[r²SCAN+rVV10] ZrI4-adsorbed hydroxylated α-Al2O3 (0001) surface, 15.3 bridging OH groups/nm², intact molecule, surface coverage 0.73 nm^-2: surface preparation energy (distortion to the adsorption geometry) = 1.89 eV, adsorbate distortion energy = 3.36 eV, interaction energy of the deformed adsorbate and surface = -8.05 eV, ΔE_c,nl on adsorption (nonlocal dispersion term) = -0.80 eV, ΔZPE_ads = 0.02 eV, highest harmonic wavenumber of the adsorbate = 217 cm^-1
[r2SCAN] In-Ga-O in the amorphous phase (In:Ga at. ratio 1:1), In atom (bonded to 5 O; 2.11 Å from the defect) at an O vacancy (charge +2; the missing O was bonded to 2 In and 1 Ga; nearest metals In at 2.1 Å, In at 2.7 Å, Ga at 3.0 Å, Ga at 3.1 Å and Ga at 3.2 Å) (remark: not checked against measurements; a learned potential made the glass; includes a lasting rearrangement of the glass; without the cell's charged background, about 0.2 eV higher per unit of positive charge; with the core hole its sign may differ): In 1s binding energy shift in the initial-state approximation, relative to the In mean in the pristine film = 0.20 eV, initial-state In 1s core-level shift (CLS) from the same atom's binding energy in the pristine structure = 0.03 eV
[r²SCAN+rVV10//rev-vdW-DF2] the reaction Si3H8* → SiH3SiHSiH3* + H* on Ni/Si-terminated NiSi(111) precovered with 2.6 Si per nm², 1.16 nm² cell (remark: the same calculation in rev-vdW-DF2 missed its lab check on clean surfaces' barriers): forward barrier E_a,fwd, referenced to the adsorbed reactant = 0.19 eV, reverse activation energy relative to the separately adsorbed products = 1.20 eV, E_a,app (from the gas-phase reactant) = -0.30 eV
[r²SCAN + spin-orbit coupling + Boltzmann transport with a constant mean free path] SrRu2As2 (I4/mmm), r2SCAN structure (remark: the same calculation in r2SCAN missed its lab check; the mean Hall coefficient's sign depends on the scattering that is assumed): ordinary R_H (B ∥ a, B → 0, 295 K) = 4.78 ×10⁻¹⁰ m³/C, low-field ordinary Hall coeff. (295 K, B ∥ c, n-type negative) = -6.35 ×10⁻¹⁰ m³/C, directional mean of the ordinary Hall coefficient for ω_cτ ≪ 1 at 295 K (R_H < 0 for electrons) = 1.07 ×10⁻¹⁰ m³/C
[r²SCAN+rVV10] bare C54-TiSi2(001), reaction Ru(dmbd)(CO)3 → Ru(dmbd)(CO)2* + CO* (Ru(dmbd)(CO)3 = tricarbonyl(2,3-dimethylbutadiene)ruthenium), 1.57 nm² cell (remark: other bonds change too; the slab has a lower form): Bader net atomic charge of the reacting Ti at the saddle point = 1.34 e, Bader net atomic charge of the reacting Si at the saddle point = 0.32 e, Bader net atomic charge of the reacting Ru at the saddle point = 0.51 e, Bader net atomic charge of the reacting C at the saddle point = -1.04 e
[HSE06] diamond cubic silicon (Fd-3m, cubic), Nb(i) center, charge +1, spin 1, about C3v symmetry, nucleus: Si with 4 Si at 2.34 to 2.46 Å and 1 Nb at 2.81 Å, 2.81 Å from the atom with the most spin, mean of 3 alike (remark: sensitive to the k-mesh; the isotropic part lacks core polarization): weakest principal silicon-29 hyperfine coupling = -3.18 MHz, intermediate-magnitude principal value of the ²⁹Si hyperfine tensor = 3.40 MHz, silicon-29 hyperfine interaction along the principal axis of strongest coupling = 4.33 MHz
[r2SCAN] amorphous TiB2, without spin (remark: a learned potential made the glass): mean net atomic charge of B from Bader analysis = -0.72 e, mean net atomic charge of Ti from Bader analysis = 1.43 e
[HSE06-D3(BJ)//r²SCAN+rVV10] HfF4(100), reaction Hf* + 4 F* + Si(CH3)3(OCH3)(g) → Hf vacancy + HfF3(OCH3)(g) + SiF(CH3)3(g) at a top Hf atom (originally bonded to 6 F), 1.52 nm² cell (remark: r2SCAN+rVV10 missed its lab check on which materials etch): ΔE_rxn per atom removed (overall reaction) = 3.03 eV
[PBE0-D3(BJ)] gas-phase reaction Sc(NMe2)3 + H2O → Sc(NMe2)2(OH) + HNMe2 (remark: not checked against measurements; a structure keeps a stray imaginary mode): enthalpy of reaction at 298 K = -68.6 kJ mol⁻¹, entropy of reaction, ΔS_rxn (T = 298 K, P = 1 bar) = 37 J/(mol K)
[LAK on r²SCAN geometries] low-density amorphous structure of InGaZnO4 at 4.75 grams per cubic centimetre, O atom (bonded to 1 In and 2 Zn; 3.92 Å from the defect) at an O vacancy holding two H (charge +2; as one H on metal and a hydroxyl; the missing O was bonded to 2 In and 1 Ga; nearest metals Ga at 1.7 Å, In at 2.0 Å, In at 2.3 Å, In at 3.6 Å and Zn at 4.6 Å) (remark: such values missed their lab check; a learned potential made the glass): oxygen-17 quadrupolar coupling C_Q = 4.22 MHz
[transition-state theory on r²SCAN+rVV10] clean AlN(10-10), reaction AlCl3(g) → AlCl2* + Cl* (dissociative adsorption; AlCl2 goes to the N atom and Cl to the Al atom) at two bonded surface atoms (bare Al and bare N), 1.23 nm² cell (remark: this method missed its lab check on barriers): log10 of the rate constant in s⁻¹ from the adsorbed state at 1100 °C = 11.6, log10 of the rate constant in s⁻¹ from the adsorbed state at 1350 °C = 11.7, log10 of the rate constant in s⁻¹ from the adsorbed state at 1600 °C = 11.8
[r2SCAN] the asymmetric 48.6° grain boundary (2 -5 0)/(-14 -1 8) (Σ87) in L12 Al3Sc: excess volume divided by interface area, δV = 0.48 angstrom, nearest-neighbour Al–Al spacing (minimum) = 2.52 angstrom, shortest Al-Sc contact = 2.67 angstrom, nearest-neighbour Sc–Sc spacing (minimum) = 3.08 angstrom